Q: What does r2SCAN give for BaCa2Zn4 [Immm]?
A: The absorptive part of the interband relative permittivity at 3 eV is 3.2 and the absorptive part of the interband relative permittivity at 5 eV is 4.1.

Task: estimate the r2SCAN+rVV10 result for AuBaAs$_2$ [Cmcm, #63].
Answer: absorptive part of the interband relative permittivity at 3 eV 9.3 and absorptive part of the interband relative permittivity at 5 eV 7.8

Q: What does r2SCAN give for Pt$_2$Ni [P-3m1, #164]?
A: The absorptive part of the interband relative permittivity at 3 eV is 13 and the absorptive part of the interband relative permittivity at 5 eV is 5.0.

Q: What does r2SCAN+rVV10 give for Sn$_4$AsTe$_3$ [P4/mmm, #123]?
A: The absorptive part of the interband relative permittivity at 3 eV is 14 and the absorptive part of the interband relative permittivity at 5 eV is 2.5.

Q: What does r2SCAN give for Sn$_3$Zr$_{10}$Sb$_3$ [P-62m, #189]?
A: The absorptive part of the interband relative permittivity at 3 eV is 11 and the absorptive part of the interband relative permittivity at 5 eV is 11.

Task: estimate the r2SCAN result for Zr$_4$Y$_3$ [P6$_3$/m, #176].
Answer: absorptive part of the interband relative permittivity at 3 eV 13 and absorptive part of the interband relative permittivity at 5 eV 5.7

Task: estimate the r2SCAN result for AlTa$_2$ZrC$_2$ [P6$_3$/mmc, #194].
Answer: absorptive part of the interband relative permittivity at 0.5 eV 21, absorptive part of the interband relative permittivity at 0.75 eV 23, absorptive part of the interband relative permittivity at 1 eV 22, absorptive part of the interband relative permittivity at 1.25 eV 22, absorptive part of the interband relative permittivity at 1.5 eV 26 and absorptive part of the interband relative permittivity at 2 eV 19

Q: What does r2SCAN give for Pt$_3$PdNi$_4$ [P4/mmm, #123]?
A: The absorptive part of the interband relative permittivity at 3 eV is 12 and the absorptive part of the interband relative permittivity at 5 eV is 5.7.

Task: estimate the r2SCAN result for MoW$_2$V [Fm-3m, #225].
Answer: absorptive part of the interband relative permittivity at 0.5 eV 47, absorptive part of the interband relative permittivity at 0.75 eV 33, absorptive part of the interband relative permittivity at 1 eV 38, absorptive part of the interband relative permittivity at 1.25 eV 39, absorptive part of the interband relative permittivity at 1.5 eV 34 and absorptive part of the interband relative permittivity at 2 eV 25

Q: What does r2SCAN give for Pd$_2$Rh$_2$La$_5$ [Cmce, #64]?
A: The absorptive part of the interband relative permittivity at 0.5 eV is 83, the absorptive part of the interband relative permittivity at 0.75 eV is 63, the absorptive part of the interband relative permittivity at 1 eV is 45, the absorptive part of the interband relative permittivity at 1.25 eV is 35, the absorptive part of the interband relative permittivity at 1.5 eV is 28 and the absorptive part of the interband relative permittivity at 2 eV is 18.

Q: What does r2SCAN give for PtTi$_4$C$_2$ [Cmcm, #63]?
A: The absorptive part of the interband relative permittivity at 0.5 eV is 52, the absorptive part of the interband relative permittivity at 0.75 eV is 50, the absorptive part of the interband relative permittivity at 1 eV is 41, the absorptive part of the interband relative permittivity at 1.25 eV is 30, the absorptive part of the interband relative permittivity at 1.5 eV is 21 and the absorptive part of the interband relative permittivity at 2 eV is 15.

Task: estimate the r2SCAN result for ZrHf$_2$YN$_4$ [Imma, #74].
Answer: absorptive part of the interband relative permittivity at 0.5 eV 62, absorptive part of the interband relative permittivity at 0.75 eV 20, absorptive part of the interband relative permittivity at 1 eV 10, absorptive part of the interband relative permittivity at 1.25 eV 5.1, absorptive part of the interband relative permittivity at 1.5 eV 2.8 and absorptive part of the interband relative permittivity at 2 eV 1.2

Q: What does r2SCAN give for ErAu [Pm-3m]?
A: The absorptive part of the interband relative permittivity at 0.5 eV is 41, the absorptive part of the interband relative permittivity at 0.75 eV is 42, the absorptive part of the interband relative permittivity at 1 eV is 41, the absorptive part of the interband relative permittivity at 1.25 eV is 17, the absorptive part of the interband relative permittivity at 1.5 eV is 7.7 and the absorptive part of the interband relative permittivity at 2 eV is 4.9.

Q: What does r2SCAN give for Ag$_2$PdMg$_4$ [R-3m, #166]?
A: The absorptive part of the interband relative permittivity at 0.5 eV is 58, the absorptive part of the interband relative permittivity at 0.75 eV is 42, the absorptive part of the interband relative permittivity at 1 eV is 51, the absorptive part of the interband relative permittivity at 1.25 eV is 35, the absorptive part of the interband relative permittivity at 1.5 eV is 19 and the absorptive part of the interband relative permittivity at 2 eV is 7.2.

Q: What does r2SCAN give for YbHg2 [P6/mmm]?
A: The absorptive part of the interband relative permittivity at 0.5 eV is 91, the absorptive part of the interband relative permittivity at 0.75 eV is 63, the absorptive part of the interband relative permittivity at 1 eV is 47, the absorptive part of the interband relative permittivity at 1.25 eV is 32, the absorptive part of the interband relative permittivity at 1.5 eV is 23 and the absorptive part of the interband relative permittivity at 2 eV is 15.

Q: What does r2SCAN give for PtRh$_3$Sr$_2$Ge$_4$ [P-4m2, #115]?
A: The absorptive part of the interband relative permittivity at 3 eV is 8.9 and the absorptive part of the interband relative permittivity at 5 eV is 5.9.